{"compound": "triclinic YAsS₄", "space_group": "P-1", "system": "2D slab, 1 layer", "method": "r²SCAN+D3(BJ)", "computed band gap [eV]": 2.11}
{"compound": "cubic Co₂₃B₆", "space_group": "Fm-3m", "system": "Li dopant on a Co site (next to 3 B), 1 in 23", "method": "DFT-PBEsol", "density of states within about 0.4 eV of the Fermi level [states/eV per atom]": 1.051, "spin polarisation near the Fermi level [%]": -51.36, "net spin moment of the cell [μB]": 26.04, "largest spin moment on one atom [μB]": 1.951}
{"compound": "orthorhombic Lu₂TlF₇", "space_group": "Cmmm", "method": "HISS", "computed band gap [eV]": 7.04}
{"compound": "tetragonal ZrTiSi₂O₈", "space_group": "I-4", "method": "DFT-PBEsol", "remark": "doubtful: it relaxed to a cell whose proportions differ from the given one's by over 8%", "volume [Å³/atom]": 9.3}
{"compound": "(010)-oriented monoclinic AcLaS₄ surface", "space_group": "Cm", "system": "7.7 Å film", "method": "DFT-r2SCAN", "ionization energy [eV]": 4.52}
{"compound": "monoclinic Ca₃Pd₂Ag₇", "space_group": "C2/m", "system": "neutral H interstitial defect, 36-atom cell", "method": "HISS", "density of states within about 0.4 eV of the Fermi level [states/eV per atom]": 0.304}
{"compound": "trigonal Y₃Cu₂In₃", "space_group": "P31m", "system": "neutral In monovacancy, 24-atom cell", "method": "DFT-PBEsol", "density of states within about 0.4 eV of the Fermi level [states/eV per atom]": 0.692}
{"compound": "monoclinic Mn₂Fe", "space_group": "C2/c", "method": "DFT-r2SCAN", "lattice constant a [Å]": 7.389, "lattice constant b [Å]": 4.234, "lattice constant c [Å]": 4.632, "density [g/cm³]": 8.973, "mean distance to the nearest neighbour [Å]": 2.356, "β of the conventional cell [°]": 122.2}